1. Ca3SeS2 (#164), N_{Se} center: HSE06 hybrid DFT (0/+) charge transition level above the VBM 0.52 eV, donor ionization energy (0/+) 2.59 eV, acceptor ionization energy (-/0) 1.21 eV, (-/0) charge transition level below the CBM 1.90 eV
2. CaAcAgTe3 (P21/m), Zr on Ac's site, in the growth that favours it most: r2SCAN+rVV10 with HSE06 band edges formation energy with the Fermi level at midgap 1.46 eV
3. Pt3SrP(201) surface (#129), top layer P, then Pt: r2SCAN meta-GGA outward relaxation of surface P atoms relative to the slab center -0.14 Å
4. hexagonal PuH3(10-11) surface (#194), top layer H, then 2 H: r2SCAN meta-GGA mean in-plane tensile surface stress 1.2 N/m
5. Ti2PbO6 (#12), H_{i} center: HSE06 hybrid DFT (0/+) charge transition level above the VBM 2.22 eV, donor ionization energy (0/+) 0.00 eV
6. wurtz-stannite MgCu2SiS4, Cu_{Mg} center, in the growth that favours it most: r2SCAN with HSE06 band edges formation energy with the Fermi level at midgap -0.39 eV
7. eta-carbide-type Ni2Ti4O, Vac_{Ti}^0 center, site 48f at 0.44 0.12 0.12, Ti-rich: r2SCAN meta-GGA formation energy before geometry optimization 3.11 eV, change in total magnetic moment -4.7 μB
8. Tc7U4Ge6(100) surface (#229), top layer half a layer of U4Tc2, then Ge: r2SCAN meta-GGA electron work function 3.11 eV
9. W2SeS3 (#6), self-localized hole: r2SCAN+rVV10 (remark: no self-trapped carrier was found) trapping energy E_trap 0.00 eV
10. FeBF5(100) surface (#15), top layer F, then F and FeBF, from the bulk band edges: r2SCAN+U electron affinity 2.86 eV
11. NdMoO4Br (P-1), interstitial H, in the growth that favours it most: r2SCAN with HSE06 band edges E_form at the VBM (q = +1) -0.64 eV, E_form at the VBM (q = 0) 1.38 eV, E_form at the VBM (q = -1) 4.22 eV
12. GeSeS (#14), Vac_{S} center, in the growth that favours it most: r2SCAN+rVV10 with HSE06 band edges E_form at the VBM (q = +2) 0.31 eV, E_form at the VBM (q = 0) 0.92 eV, E_form at the VBM (q = -1) 2.88 eV, E_form at the VBM (q = -2) 5.07 eV